optB88-vdW//r2SCAN+rVV10 predicts that the reaction Si-H* + hexyne → Si-(hexyne·H)* (hexyne = 3-hexyne) on Si(100)-(2×1), with one H on each dimer atom (1.18 nm² cell) (remark: not checked against measurements) has a reaction energy to the adsorbed products, relative to the separated reactants of -2.12 eV.